DFT results

the reaction CH3CH(CH3)CHC(CH3)CH3* → CH3C(CH3)CHC(CH3)CH3* + H* on Ru(10-11)
functional: harmonic transition-state theory on r2SCAN+rVV10//rev-vdW-DF2
remark: the same calculation in rev-vdW-DF2 missed its lab check on barriers
log10 of the rate constant of the forward reaction in s⁻¹ at 200 °C: 12.1
log10 of the rate constant of the forward reaction in s⁻¹ at 300 °C: 12.2
log10 of the rate constant of the forward reaction in s⁻¹ at 400 °C: 12.3
300 °C reverse rate constant per site at unit coverages, log10(k/s⁻¹): 5.5
log10 of the reactive sticking coefficient at 300 °C: 0.0

elementary step SiCl(ads) + H(ads) → HCl(ads) + Si(ads) on Mo(111)
functional: harmonic transition-state theory on r2SCAN+rVV10//rev-vdW-DF2
remark: the same calculation in rev-vdW-DF2 missed its lab check on barriers; probably too high; only an estimate, as no saddle converged; a reactant or product has no intact minimum
log10 k_fwd (s⁻¹ per site, unit coverages) at 200 °C: -1.5
log10 k_fwd (s⁻¹ per site, unit coverages) at 300 °C: 1.3
log10 k_fwd (s⁻¹ per site, unit coverages) at 400 °C: 3.3